First-principles data

| Compound | Symmetry | System | Method | Remark | Highest zone-center phonon frequency [cm⁻¹] |
|---|---|---|---|---|---|
| monoclinic La4SnPTe2 | P2/m | - | SevenNet-0 (machine-learned potential) | without LO-TO splitting | 221 |
| Ca6CrSO7 | F-43m | - | DFT-PBEsol | without LO-TO splitting | 510 |
| C16H12N8Te2 | P-1 | - | rVV10 | without LO-TO splitting | 3136 |
| C32H34N2O2S2 | P-1 | - | HSE06+D3(BJ) | doubtful: the cell isn't fully relaxed; without LO-TO splitting | 3238 |
| monoclinic FePdSe4 | P2_1/c | - | DFT-r2SCAN | without LO-TO splitting | 260 |
| Sr6N2BiAs | Fm-3m | - | PET-OMAD-S+D3(BJ) (machine-learned potential) | without LO-TO splitting | 453 |
| triclinic C10H6N2O4 | P-1 | at 3 GPa | rVV10 | without LO-TO splitting | 3221 |
| hexagonal Ti4InN2S | P-6m2 | - | HSEsol | without LO-TO splitting | 608 |